Simulation summary

* orthorhombic Cd₅P₂I₄ (space group C222): DD-RSH-CAM with spin-orbit coupling theoretical smallest vertical gap relative to the band gap Eg, both from DD-RSH-CAM 0.00 eV
* rhombohedral InSn₂Se₄ (indium tin selenide) (space group R-3m), (0001) face: r2SCAN+rVV10 surface formation energy 0.2 J m-2